Calculations on the (100) surface of PtSnTe in P213 (ending in SnTe over 2 Pt) with r2SCAN meta-GGA yield a work function φ of 4.62 eV.
Calculations on the (011) surface of Sc3Mg4Al in Immm (ending in half a plane of Mg over Mg, Sc and Al) with r2SCAN meta-GGA yield a work function φ of 3.58 eV.
With r2SCAN+rVV10, we obtain for CaSb<sub>2</sub>(0 0 1) surface in P2<sub>1</sub>/m (Sb-terminated, with Ca beneath) a work function φ of 3.15 eV.
Calculations on Ni<sub>3</sub>Yb(0001) surface in R-3m (Yb-terminated, with 3 Ni beneath) with r2SCAN meta-GGA yield a work function φ of 2.28 eV.
With r2SCAN meta-GGA, we obtain for the (001) surface of Fe3Ni2Pd in Cmmm (ending in 3 Fe over Ni2Pd) a work function φ of 4.58 eV.
With r2SCAN meta-GGA, we obtain for W<sub>3</sub>U<sub>2</sub>Si<sub>4</sub>(0 0 1) surface in P2<sub>1</sub>/c (W-terminated, with U beneath) a work function φ of 3.47 eV.
Calculations on RuTiSr<sub>3</sub>O<sub>7</sub>(1 0 1) surface in I4mm (terminated by a half layer of O, with RuO, O and Sr beneath) with r2SCAN meta-GGA yield a work function φ of 4.03 eV.
Calculations on Al<sub>3</sub>InAu<sub>2</sub>Ca<sub>2</sub>(0 0 1) surface in Cm (terminated by a half layer of Al, with CaAu beneath) with r2SCAN meta-GGA yield a work function φ of 3.63 eV.
With r2SCAN meta-GGA, we obtain for V<sub>3</sub>GaNiSe<sub>8</sub>(10-11) surface in R3m (V-terminated, with 3 Se beneath) a work function φ of 4.51 eV.
Calculations on NbCaO<sub>3</sub>(0001) surface in R3c (Nb-terminated, with 3 O beneath) with r2SCAN meta-GGA yield a work function φ of 3.86 eV.
With r2SCAN+rVV10, we obtain for Bi<sub>2</sub>Se(01-12) surface in P-3m1 (Bi-terminated, with Bi and Se beneath) a work function φ of 4.21 eV.
Calculations on Ag<sub>3</sub>SbO<sub>4</sub>(1 0 0) surface in P4<sub>1</sub>22 (Ag-terminated, with Ag and Sb beneath) with r2SCAN meta-GGA yield a work function φ of 5.62 eV.